formula; space group; theory; Vzz(Sr) [×10²¹ V/m²]; Sr quadrupolar asymmetry parameter ηQ; modulus of the strontium nuclear quadrupole coupling e²Qq/h [MHz]; highest NQR transition frequency for Sr [MHz]; Vzz(Fe) [×10²¹ V/m²]; Fe quadrupolar asymmetry parameter ηQ
MoFeSr2O6; I4/m; r2SCAN+U; -5.38; 0.00; 39.7; 6.61; 3.64; 0.00